Simulation summary

Mg3Zn2S5 (I-4m2, #119)
functional: DFT (PBEsol)
mean high-frequency relative permittivity: 4.826
zero-frequency electronic refractive index (directional average): 2.197

NaLiAg2Sr2S4 (Cm, #8)
functional: r2SCAN meta-GGA
mean high-frequency relative permittivity: 5.018
zero-frequency electronic refractive index (directional average): 2.240

Cu2Al2Se3Te (C2, #5)
functional: DFT (PBEsol)
remark: doubtful
mean high-frequency relative permittivity: 8.958
zero-frequency electronic refractive index (directional average): 2.993

Mg3BN3 (magnesium boron nitride) (P4/mmm, #123)
functional: AK13
mean high-frequency relative permittivity: 4.169
zero-frequency electronic refractive index (directional average): 2.042

Mg2Cd2Zn2Se3S3 (P1, #1)
functional: DFT (PBEsol)
mean high-frequency relative permittivity: 5.906
zero-frequency electronic refractive index (directional average): 2.430

BeZn4Se2Te3 (Cm, #8), at 1 GPa
functional: DFT (PBEsol)
remark: doubtful
mean high-frequency relative permittivity: 8.204
zero-frequency electronic refractive index (directional average): 2.864

HfZr3N4Se2 (Cm, #8)
functional: DFT (PBEsol)
mean high-frequency relative permittivity: 10.62
zero-frequency electronic refractive index (directional average): 3.259

Sc3Al3PNO6 (Cm, #8)
functional: EV93
mean high-frequency relative permittivity: 5.411
zero-frequency electronic refractive index (directional average): 2.326

Zn3CdP8 (P1, #1)
functional: r2SCAN meta-GGA
mean high-frequency relative permittivity: 8.956
zero-frequency electronic refractive index (directional average): 2.993

NaLiCa2AsP (Pmm2), 1 + 1 superlattice
functional: r2SCAN meta-GGA
mean high-frequency relative permittivity: 5.644
zero-frequency electronic refractive index (directional average): 2.376

BeCN2 (I-42d, #122)
functional: DFT (PBEsol)
mean high-frequency relative permittivity: 3.761
zero-frequency electronic refractive index (directional average): 1.939
signed birefringence (nε − nω): 0.527

Bi3SbO8 (P-1, #2)
functional: r2SCAN+D3(BJ)-ATM
mean high-frequency relative permittivity: 5.638
zero-frequency electronic refractive index (directional average): 2.374

Zn3Se2Te (Imm2)
functional: HLE16
mean high-frequency relative permittivity: 5.577
zero-frequency electronic refractive index (directional average): 2.361

Rb3ScAl2Sb3H3 (R3, #146)
functional: r2SCAN+D3(BJ)-ATM
mean high-frequency relative permittivity: 6.108
zero-frequency electronic refractive index (directional average): 2.471

NaGaIn2F6 (R-3m, #166)
functional: DFT (PBEsol)
mean high-frequency relative permittivity: 3.469
zero-frequency electronic refractive index (directional average): 1.863
signed birefringence (nε − nω): 0.000

KRb2BiF6 (R3, #146)
functional: r2SCAN meta-GGA
mean high-frequency relative permittivity: 2.113
zero-frequency electronic refractive index (directional average): 1.454
signed birefringence (nε − nω): -0.014